1. Ta3Si in P42/n, (001) surface, ending in Ta (out of TaSi) over Si (out of TaSi) and Ta: r²SCAN surface energy per unit area 2.8 J m-2